* Ta2TiFe3Co3Si3 (Imm2, #44): r²SCAN volume 12.1 Å³/atom